the reaction Ru(chd)(CO)3* → Ru(chd)(CO)2* + CO* on Ru(10-15) precovered with 11.8 H per nm², 1.69 nm² cell, chd: 1,3-cyclohexadiene by rev-vdW-DF2 (remark: this method missed its lab check on clean surfaces' barriers; no saddle, as the path falls straight to the products; the top lies below the separated reactants or products) -> apparent barrier along the proposed path, referenced to the gas-phase reactant -2.49 eV
non-crystalline SiO2 with Si-CH3 groups at 4.1 per nm², one impact of a neutral 15 eV Ar atom, incident along the normal, aimed at a point 0.1 Å from the middle of the widest gap between the top atoms, on a line that passes 1.83 Å from O 1.7 Å below the top and 1.53 Å from O 2.5 Å below the top, slab at 0 K by r2SCAN molecular dynamics (remark: not checked against measurements; the total energy wasn't well conserved; one trajectory, not a mean; a learned potential made the glass) -> outgoing kinetic energy of the scattered argon projectile 1.32 eV, reflected Ar energy as a percentage of its incident energy 8.8 %
In_4 on OH-covered monoclinic HfO2(-111) (terminal OH: 2.3 nm⁻², bridging OH: 2.3 nm⁻²), unreacted with the surface by rev-vdW-DF2 (remark: the same calculation in r2SCAN+rVV10 missed its lab check) -> energy change on going from the flat-lying to the heaped or upright form 0.02 eV
cubic diamond (C), substitutional tellurium, charge +1, 1 unpaired electron, no free-carrier scattering by r2SCAN + T-matrix and Boltzmann transport (remark: this method missed its lab check on dopants that give free carriers; leaves out scattering by the defect's spin or reorientation; rough, as it's largely extrapolated to long waves) -> phononic thermal conductivity at room temperature with 1 × 10²¹ defects per cubic centimetre 83.4 W/(m·K)
V2N (P-31m, no. 162), boron interstitial defect, another low site, B next to 6 V and 2 N, 1.96 Å from the nearest ideal V site by PBEsol on rescaled r2SCAN geometries (remark: not checked against measurements; the lowest interstitial has a host atom off its site, which may take a high barrier to reach) -> energy relative to the most stable r2SCAN site (B with 6 V and 1 N neighbors, host N displaced off the lattice sites) excluding zero-point energy 0.10 eV
β-Si3N4(0001) with 6.0 OH and 6.0 NH per nm², N atom (in C12H33N4Zr; bonded to 2 C and Zr; one of 3 alike) of reacted Zr(NEtMe)4 (turned into C12H33N4Zr (with H from the slab, on O)), coverage 0.67 per nm² by HSE06 ΔSCF on r2SCAN+rVV10 geometries (remark: its lab check passed, but had no case like this; the surface is metastable, as it has a lower form; other products may be lower) -> N 1s binding energy (referenced to the vacuum level of the adsorbate-free surface, calibrated to one measured line) 402.74 eV, XPS chemical shift of N 1s from the substrate component -0.17 eV
pristine Mo(110) slab, gain peak (mostly the scissor of CH2 bonded to two Mo and N) in the infrared difference spectrum (after less before, reacting groups only, field normal to the surface, 20 cm-1 line width) of the step NMe2* → MeN=CH2* + H* (earlier: NMe2 is adsorbed alone), 1.1 nm² cell by r2SCAN+rVV10 (remark: not checked against measurements; the product may have lower forms) -> ΔI_IR gained per cell (equal-height single line) 2.0 km/mol
pristine AlN(10-10), C atom (in C9H17HfN2; bonded to H, 2 C and Hf; one of 5 alike) of reacted HfCp(NMe2)3 (split into C9H17HfN2 (on Al and N) and C2H6N (on Al)), coverage 0.59 per nm² by PBEsol ΔSCF on r2SCAN+rVV10 geometries (remark: its lab check passed, but had no case like this; other products may be lower) -> C 1s binding energy (referenced to the vacuum level of the adsorbate-free surface, calibrated to one measured line) 290.11 eV
inward hopping of P at the Cu (100) facet, 1.7 P atoms/nm², from its most stable site on the surface to that 2.15 to 4.3 Å deep by r2SCAN+rVV10 + harmonic transition-state theory on rescaled rev-vdW-DF2 geometries and vibrations (remark: not checked against measurements; the saddle leads to a state with a displaced host atom) -> base-10 logarithm of the rate constant in s⁻¹ at 200 °C -27.0, base-10 logarithm of the rate constant in s⁻¹ at 300 °C -20.1, base-10 logarithm of the rate constant in s⁻¹ at 400 °C -15.2
hydroxylated α-Al2O3(0001) surface bearing 15.3 bridging OH per nm², reaction O-H* + Ta(NtBu)(NMe2)3 → O-Ta(NtBu)(NMe2)2* + HNMe2 (first ligand exchange), 1.37 nm² cell by RPBE//r2SCAN+rVV10 (remark: not checked against measurements; other bonds change too) -> overall reaction energy ΔE (isolated reactants → isolated products) 0.23 eV
Ruddlesden-Popper phase Sr4Hf3O10, (001) film at -2% biaxial strain, space group P21/c by r2SCAN+rVV10 (remark: not checked against measurements; the Ruddlesden-Popper cell can't hold tilts that may lower it) -> average length of the bonds to strontium 2.664 Å, minimum bond length around Sr 2.459 Å, CN_eff(Sr) 7.6, maximum deviation of strontium from its ideal crystallographic position 0.14 Å, average length of the bonds to hafnium 2.064 Å, minimum bond length around Hf 2.044 Å
hydroxylated monoclinic ZrO2(-111), with 4.5 bridging OH per nm², O atom (in C6H17HfN2O; bonded to H and Hf, and to Zr of the surface) of the adsorbed product of the step O-Hf(NEtMe)3* + H2O → O-Hf(NEtMe)2(OH)* + HNEtMe (earlier: Hf(NEtMe)4 binds at O-H and loses NEtMe as HNEtMe), coverage 0.75 per nm² by HSE06 ΔSCF on r2SCAN+rVV10 geometries (remark: not checked against measurements; the product may have lower forms) -> O 1s core-level shift with respect to O bound to 2 H atoms in gaseous H2O -3.11 eV
4H-SiC (P63mc) with Be on 2.78% of the Si sites (1.3×10²¹ cm⁻³), periodic array of neutral dopants, site beside 4 C (hexagonal), at the undoped r2SCAN lattice, site symmetry 3m, no spin-orbit coupling by r2SCAN (remark: not checked against measurements; another form is close in energy, and other methods may prefer it) -> depth of the Fermi level below the VBM (pristine host, same hole density, compensating jellium) 0.307 eV
amorphous In-Ga-O with In:Ga = 1:1, Ga atom (bonded to 4 O; 2.99 Å from the defect) at interstitial H (charge -1; as H on metal; nearest metals In at 1.8 Å, In at 2.2 Å, In at 2.5 Å, Ga at 3.0 Å and Ga at 3.2 Å) by r2SCAN (remark: such values missed their lab check; a learned potential made the glass; usually not the lowest form at this charge) -> NQCC C_Q for Ga-71 -10.6 MHz, asymmetry parameter η of the electric field gradient tensor 0.76
free-standing GeO2 in the rutile structure (P42/mnm, (100) slab, thickness = 6 cation layers), 2×2 cell, with 5 H2O taken up on each face per 51 Å² cell by r2SCAN+rVV10 (remark: not checked against measurements; some molecules are loosely bound and turn easily; sensitive to the arrangement of H; the k-mesh can miss a band edge) -> average ionization potential of the two surfaces 6.65 eV, depth of the conduction band minimum below the vacuum level, averaged over both faces 3.71 eV, theoretical electronic band gap (counting any surface states) 2.94 eV
Zr on Si's site near the interface of Hf0.5Zr0.5O2/SiO2 on Si(001), 2.5 Å into the amorphous SiO2 from interface 4, the lower (001) face of Si against SiO2, at a site bonded to 4 O, Fermi level at the VBM of Si, against hcp Zr and Si by HSE06 (remark: one site in one model; a hybrid's energy for a metal is a doubtful reference; not checked against measurements) -> E_form(q = 0) -1.25 eV